| crystal | symmetry | system | theory | remark | result |
|---|---|---|---|---|---|
| trigonal Bi2SrO6 | P-31m | - | PBEsol | - | bulk modulus B 79 GPa |
| trigonal MoTaN2 | P-3m1 | P at the N position (P_N) (site 2 of 2), 4.17% P substitution | r2SCAN | - | density of states within about 0.4 eV of the Fermi energy 0.393 states/eV per atom |
| trigonal Bi2NiPd(11-20) surface | P-3m1 | thickness t = 8.4 Å | PBE | - | electron work function 4.17 eV |
| monoclinic Sn4S5Se3 | Pm | neutral missing S atom (V_S) (site 5 of 5), relative to the pure elements, supercell of 24 atoms | PBE+D3(BJ) | - | E_f 1.71 eV |
| trigonal Zn2Cd3MgO6 | P3m1 | - | SevenNet-0 (machine-learned potential) | - | G_Hill 24.41 GPa; E_Hill 67.89 GPa; c11 135.7 GPa; c12 82.63 GPa; c13 83.74 GPa; c33 165.3 GPa |
| tetragonal ZnBiHf(110) surface | P4/mmm | thickness t = 4.6 Å | PBEsol | doubtful: the cells may differ in a second way, such as a distortion that only some of them made, so their differences needn't come from the stated change | surface energy per unit area 0.82 J/m² |
| monoclinic Mg5HgS4Se2 | Cm | - | PW91 | - | calculated energy band gap 1.80 eV |
| trigonal MoWS3Te | P3m1 | neutral Mo-on-S antisite (Mo_S) (site 3 of 3), 24-atom supercell | LDA | - | net μ_spin per cell 2 μ_B; largest atomic spin magnetic moment 1.294 μ_B |
| tetragonal VAlO4 | I-4m2 | Hg at the Al position (Hg_Al), 1/5 substitution | PBE | - | length of lattice vector a 3.686 Å; lattice parameter c 10.20 Å; doped-site bond distance d_avg, averaged over the 6 nearest neighbours 2.367 Å; volume change per atom 10.74 % |
| BN | Cmc21 | under +1.6% of biaxial strain in the (11-20) plane | PBEsol | - | length of lattice vector a 2.534 Å; b-axis length 4.474 Å; lattice parameter c 4.273 Å |
| C | - | ultrathin sheet | SCAN | - | electron work function 4.26 eV |
| tetragonal Zn2HfBa | P4/mmm | - | PBE | - | softest optical mode frequency at q = 0 (negative if unstable) 62.99 cm⁻¹ |